Calculated properties

Calculations on TaFe3 [Cmcm, No. 63] with r²SCAN yield a formation energy of -0.01 eV per atom.
With r2SCAN fit to orders, Monte Carlo, we obtain for Ni5Mn4Al6Ge3O24 [C2/m, No. 12] (transition: Néel) a Néel temperature by the fit to orders of 71 K.
With r2SCAN+U, we obtain for V2MoO4 [Cc] a bulk modulus of 195 GPa.
Calculations on Ti2SiN4 [P2_1/c, No. 14] with r2SCAN+rVV10 yield a volume of 10.9 Å³ per atom.
Calculations on Tl4SiO4 (thallium orthosilicate) [P2_13, No. 198] with HSE06 yield a computed least direct gap of 3.32 eV and a computed band gap with spin-orbit coupling of 3.15 eV.
Calculations on the (011) surface of Cu2O3 [Fdd2] with r²SCAN (remark: may be polar) yield a surface energy of 0.91 J/m².
With r²SCAN, we obtain for MnAlSi2 [Cmcm, No. 63] a magnetic moment of 0.00 μB per atom.
With r²SCAN, we obtain for LaPd6Si3 [Pnma, No. 62] a formation energy of -0.80 eV per atom.